Calculated properties

Rh₂ZnCoBi₈ [#139] | PET-OMat-S (machine-learned potential) | formation energy from the elements 0.00 eV/atom
Sn3Ge6C [R3m] | PET-OMAD-S (machine-learned potential) | stiffness matrix element C44 23.79 GPa | ν_VRH 0.336 | v_L (polycrystal) 3.870 km s⁻¹ | transverse elastic wave velocity in the polycrystal 1.925 km s⁻¹ | Debye temperature from elastic constants 223.8 K
Sb₄Ta₂O₁₁ [#2], (001) in-plane biaxial strain of +3%, no out-of-plane cell relaxation | PBEsol | direction-averaged hole mass m_h (harmonic mean) 2.514 m₀ | ΔE vs. the undeformed cell 12.76 meV per atom | mean in-plane normal stress in the tension-positive convention 4.388 GPa
Tl₃SeO₃F₃ [#160] | r2SCAN (remark: doubtful: two programs disagree under PBEsol) | c lattice constant 16.83 angstrom